First-principles data

r2SCAN gives AgAlMg2 (Pmmm) an unscreened free-electron (Drude) plasma energy of 7.71 eV, a smallest eigenvalue of the unscreened plasma frequency tensor of 7.23 eV, a lowest-energy plasmon of 11.53 eV, a LSPR quality factor −ε′/ε″ (λ = 633 nm) of 1.6, a solar absorptance of an opaque sample of 16 % and a light transmittance τv of a 10 nm layer of 18 %.
r2SCAN + spin-orbit coupling predicts that Bi2Sn2Te2S3 (P-3m1) has a SOC-corrected r2SCAN band gap of 0.08 eV.
HSE06 predicts that F3MgNa (Cmcm) has a calculated energy gap of 9.26 eV.
r2SCAN+U gives CrCuO3 (P-1) a VBM offset between the two spin channels of 0.64 eV and an opposite-spin conduction band edge above the CBM of 1.99 eV.
r2SCAN gives Na2P2PdSi (Ibam) a formation energy relative to the convex hull of 91 meV per atom, a cohesion energy of 3.43 eV/atom and a density of 3.71 g/cm³.
r2SCAN+rVV10 gives C30H34 (P-1) an elastic stiffness C44 of 7.2 GPa, an elastic stiffness C55 of 7.7 GPa, an elastic stiffness C66 of 3.6 GPa, an elastic stiffness C14 of 0.6 GPa, an elastic stiffness C15 of -0.8 GPa and an elastic stiffness C16 of -0.6 GPa.
r2SCAN predicts that InGa2Ge2 (I4/mmm) has an Im ε_inter at ħω = 3 eV of 21 and an Im ε_inter at ħω = 5 eV of 4.1.
r2SCAN+rVV10 gives C20H13NO2 (P2_1) a density of states effective mass for electrons of 3.3 m_0, a conduction-band effective DOS at 300 K of 1.5e+20 cm⁻³, an energy separation to the next conduction band of 0.12 eV, a hole eff. mass of 6.2 m_0, a hole density-of-states effective mass of 8.8 m_0 and an effective density of states at the valence band edge at 300 K of 6.5e+20 cm⁻³.
r2SCAN gives Co5Zn7Zr (Imm2) a magnetisation μ0M of 0.53 T and a spin polarization P at the Fermi energy of -20 %.
r2SCAN gives FO2Sr3 (Cmcm) a light transmittance τv of a 10 nm layer of 93 %, an energy width ΔE of the hyperbolic window of 0.81 eV and a mean imaginary dielectric constant ε₂ due to interband transitions at wavelengths of 800 to 2500 nm of 3.6.
r2SCAN+rVV10 gives C17H15N2O3P (P-1) an electron m* at 19° relative to the a axis of 5.5 m_0, an electron effective mass at 16° from [10−1] of 11 m_0 and a conduction-band effective mass 7° off the ac-plane normal of 29 m_0.
r2SCAN+rVV10 gives Ba3Pd2Sb4 (C2/m) a Ba 5d contribution to N(EF) in states per eV per Ba atom of 0.25, a Pd 4d contribution to N(EF) in states per eV per Pd atom of 0.32, a Sb 5s contribution to N(EF) in states per eV per Sb atom of 0.019 and a Sb 5p contribution to N(EF) in states per eV per Sb atom of 0.44.
r2SCAN+U predicts that KTi(SO4)2·H2O (P21/m) has a S 3p orbital occupancy per atom of 1.2, a normalized first moment of the occupied S 3p projected density of states about the VBM of -8.02 eV, an O 2p orbital occupancy per atom of 4.9 and a normalized first moment of the occupied O 2p projected density of states about the VBM of -4.91 eV.
HSE06 predicts that Na2SrZrF8 (I-4) has a calculated energy gap of 8.55 eV.
r2SCAN gives double perovskite Ba2LuO6Re a reflectance trough wavelength of 690 nm and a reflectance at the dip of 3 %.
r2SCAN predicts that C2InTi4 (R-3m) has a C 2p orbital occupancy per atom of 3.4 and a barycentre of the filled part of the C 2p band referenced to the Fermi energy of -3.55 eV.
r2SCAN predicts that Co3InSn5 (P6/mmm) has an unscreened free-electron (Drude) plasma energy of 4.01 eV, a lowest-energy plasmon of 14.51 eV, a LSPR quality factor −ε′/ε″ (λ = 633 nm) of 0.30, a solar absorptance of an opaque sample of 34 %, a light transmittance τv of a 10 nm layer of 16 % and a mean imaginary dielectric constant ε₂ due to interband transitions at wavelengths of 800 to 2500 nm of 51.
r2SCAN gives C2TeY2 (C2/c) a mean Y Bader volume of 15.3 Å³, a mean C Bader volume of 15.2 Å³ and a mean Te Bader volume of 40.0 Å³.
r2SCAN predicts that La2SiC (P1) has a La 5d contribution to N(EF) in states per eV per La atom of 0.58, a La 4f contribution to N(EF) in states per eV per La atom of 0.080, a Si 3p contribution to N(EF) in states per eV per Si atom of 0.27 and a C 2p contribution to N(EF) in states per eV per C atom of 0.33.
r2SCAN gives CuPd6SiSr2 (C2/m) an unscreened free-electron (Drude) plasma energy of 3.74 eV, a smallest eigenvalue of the unscreened plasma frequency tensor of 3.45 eV, a solar absorptance of an opaque sample of 46 %, a light transmittance τv of a 10 nm layer of 25 %, an energy width ΔE of the hyperbolic window of 0.00 eV and a mean imaginary dielectric constant ε₂ due to interband transitions at wavelengths of 800 to 2500 nm of 20.
r2SCAN+rVV10 gives C28H36S2 (P-1) a formation energy relative to the convex hull of 76 meV per atom, a cohesion energy of 4.74 eV/atom and a density of 1.31 g/cm³.
r2SCAN predicts that Al4EuIrSi2 (P4/mmm) has an Al 3p orbital occupancy per atom of 2.0, a barycentre of the filled part of the Al 3p band referenced to the Fermi energy of -4.27 eV, a Si 3p orbital occupancy per atom of 3.0 and a barycentre of the filled part of the Si 3p band referenced to the Fermi energy of -3.71 eV.
r2SCAN+U predicts that Li3Ni4O8 (C2/m) has a me*[010] of 1.6 m_0, an electron effective mass at 13° from [10−1] of 3.3 m_0 and an electron effective mass at 23° from [101] of 6.9 m_0.
r2SCAN predicts that Ga6Pu (P4/nbm) has a ρλ along the worst axis of 41.9 ×10⁻¹⁶ Ω m².
As measured, IKO4 (I41/a) has a refractive index of 1.6205 (tetragonal, at 589 nm). r2SCAN shifted to the HSE06 gap gives scheelite-type IKO4 a refractive index in the long-wavelength limit of 1.72, a clamped-ion dielectric permittivity ε(∞) of 2.95, a refractive index at 589 nm of 1.75, a Δn(λ → ∞) of 0.010, a double refraction for 589 nm light of 0.009 and an Abbe number of 32.
r2SCAN+rVV10 gives CaO6Se2Tl2 (C2/m) a ΔHf of -1.42 eV/atom.
r2SCAN gives Fe3Ni3B2 (P21) a closest Ni–B contact distance of 1.99 angstrom and a closest Fe–B contact distance of 2.06 angstrom.
r2SCAN shifted to the HSE06 gap gives I2Mg5O12 (P1) an E_onset (direct absorption, α = 1/μm) of 4.86 eV, a calculated absorption onset relative to the band gap of 0.37 eV, an E_onset (direct absorption, α = 10/μm) of 5.34 eV, a direct absorption coefficient at 589 nm of 0.00 per μm and a photovoltaic efficiency limit of a 0.5 μm film from direct optical transitions of 0.0 %.
r2SCAN gives Ba2CaB2S6 (C2/m) a mean atomic volume of 24.2 Å3/atom.
r2SCAN predicts that BaSn6Sr (R-3m) has a plasma frequency of 3.50 eV, an RMS Fermi velocity of 5.44 ×10⁵ m/s, a λ × ρ0 of 24.5 ×10⁻¹⁶ Ω m², a smallest principal plasma frequency of 2.90 eV, a maximum Drude plasma frequency of 4.46 eV and a resistivity–mean free path product along the best axis of 17.7 ×10⁻¹⁶ Ω m².
r2SCAN predicts that Nb5Rh2V (P-4m2) has a mean Nb Bader volume of 15.4 Å³, a mean V Bader volume of 12.2 Å³ and a mean Rh Bader volume of 21.3 Å³.
r2SCAN gives Na3Ag(NO3)4 (R32) a closest N–O contact distance of 1.25 angstrom, a closest Na–O contact distance of 2.33 angstrom and a closest Ag–O contact distance of 2.51 angstrom.